At the ωB97X-D3(BJ) level, gaseous Mo(CO)4(PF3) (name: tetracarbonyl(trifluorophosphine)molybdenum) shows a maximum C–Mo–P valence angle of 175 deg.